First-principles data

Compound; Symmetry; Case; Theory; Remark; Transverse orbital magnetoresistance Δρ/ρ (averaged over three axes, with field times mean free path at 100 T nm) [%]; Transverse orbital magnetoresistance Δρ/ρ (averaged over three axes, with field times mean free path at 1000 T nm) [%]; Longitudinal orbital magnetoresistance Δρ/ρ (averaged over three axes, with field times mean free path at 100 T nm) [%]; Longitudinal orbital magnetoresistance Δρ/ρ (averaged over three axes, with field times mean free path at 1000 T nm) [%]
LiAg; I41/amd; r2SCAN structure; LAK + Boltzmann transport with a constant mean free path; "not checked against measurements; the lattice has imaginary phonons at 295 K in one or more functionals"; 0.93; 26; 0.51; 17